{"formula": "SrAg10Al2", "sg": "Fmmm", "case": "pair: Ag Al", "xc": "PET-MAD, in a cluster expansion on structures that the potential relaxed and DFT didn't", "ordering energy from an MLIP-based cluster expansion [meV per atom]": 24}